Computed values

According to HSE06-D3(BJ)//r²SCAN+rVV10, the reaction SiHCl3(g) → SiCl3* + H* (dissociative adsorption) at two top atoms that surface each other across a trough (bare Si and bare Si) on otherwise H-terminated Si(110) (surface supercell of 1.25 nm²) (remark: not checked against measurements) has an adsorption energy of the reactant before it reacts (negative values mean binding) of -0.51 eV and a reaction energy from separated reactants to product of -2.54 eV.